{"formula": "CaAuAgSiGe", "sg": "C2221", "xc": "PBEsol", "electronic density of states near the Fermi level (within about 0.4 eV) [states/eV per atom]": 0.295, "highest Gamma-point phonon wavenumber of the calculated cell [cm-1]": 373.7, "ΔE_mix vs. I-4m2 CaAuAgGe2 and I-4m2 CaAuAgSi2 [meV atom⁻¹]": -0.085}